First-principles data

According to HSE06 hybrid DFT, SiTe (R3m, #160) has a least vertical distance from the electrons' band to the next, near its edge, in HSE06, up to 5 eV of 0.05 eV.

According to HSE06 hybrid DFT, Be2Ge2SbP3 (C2) has a least vertical distance from the electrons' band to the next, near its edge, in HSE06, up to 5 eV of 0.04 eV.

At the HSE06 hybrid DFT level, ordered GeTe0.875Se0.125 (R3m, #160) shows a least vertical distance from the electrons' band to the next, near its edge, in HSE06, up to 5 eV of 0.12 eV.

According to HSE06 hybrid DFT, MgZn3Se4 (I-42m) has a least vertical distance from the electrons' band to the next, near its edge, in HSE06, up to 5 eV of 1.16 eV.

According to HSE06 hybrid DFT, ordered Ga0.5Al0.5P (P-4m2, #115) has a least vertical distance from the electrons' band to the next, near its edge, in HSE06, up to 5 eV of 0.01 eV.

According to HSE06 hybrid DFT, Ca2SnO4 (Pbam, #55) has a least vertical distance from the electrons' band to the next, near its edge, in HSE06, up to 5 eV of 1.42 eV.

According to HSE06 hybrid DFT, ordered ZnSe0.75S0.25 (R3m, #160) has a least vertical distance from the electrons' band to the next, near its edge, in HSE06, up to 5 eV of 1.09 eV.

According to HSE06 hybrid DFT, ordered ZnSe0.8S0.2 (R3m, #160) has a least vertical distance from the electrons' band to the next, near its edge, in HSE06, up to 5 eV of 0.99 eV.

At the HSE06 hybrid DFT level, In2GeSe (I-42d) shows a least vertical distance from the electrons' band to the next, near its edge, in HSE06, up to 5 eV of 1.55 eV.

According to HSE06 hybrid DFT, In3AsP2 (Cc, #9) has a least vertical distance from the electrons' band to the next, near its edge, in HSE06, up to 5 eV of 0.82 eV.

According to HSE06 hybrid DFT, In2AlP3 (Imm2, #44) has a least vertical distance from the electrons' band to the next, near its edge, in HSE06, up to 5 eV of 0.51 eV.

At the HSE06 hybrid DFT level, Ba6SbP3 (I-42d) (carriers: electrons) shows a least vertical distance from the electrons' band to the next, near its edge, in HSE06, up to 5 eV of 0.34 eV.